Computed values

CaTe2O5 (space group P21/c) / r²SCAN / number of electrons in occupied 5s states per Te atom: 1.3 / centroid of the occupied Te 5s PDOS (E_VBM = 0): -7.90 eV / number of electrons in occupied 5p states per Te atom: 1.9 / centroid of the occupied Te 5p PDOS (E_VBM = 0): -3.85 eV / number of electrons in occupied 2p states per O atom: 5.1 / centroid of the occupied O 2p PDOS (E_VBM = 0): -2.20 eV